Computed values

ZrCrSe4 (zirconium chromium selenide) (P2/m) | r2SCAN+rVV10 | total magnetic moment per atom: 0.39 μB per atom
BaSrIrMg intermetallic (R3m) | HSE (remark: doubtful) | mean carrier speed at the Fermi energy: 4.262 10⁵ m/s
CdHgO2 (cadmium mercury oxide) (I-42d) | MS1 (remark: doubtful: it includes the strain energy of another functional's geometry) | E_form: -0.57 eV atom⁻¹
YMgAl4 intermetallic (F-43m), in the unit cell of CaMgAl4 | GGA-PBEsol | bulk modulus K: 66 GPa